Simulation summary

Compound	System	Theory	Remark	Nearest nonbonded approach of adsorbate C to surface H [Å]	Largest Δd(C-H) on adsorption [Å]
CH2 adsorbed on α-cristobalite SiO2(101) with 2.4 × 10¹⁴ OSiMe3 and 2.4 × 10¹⁴ OH per cm²	coverage 0.61 per nm², intact	r2SCAN+rVV10	distant slab atoms move, so it may depend on the cell's size; one of several forms of this termination; at best metastable, as a reacted form is lower in r2SCAN+rVV10	2.19	0.003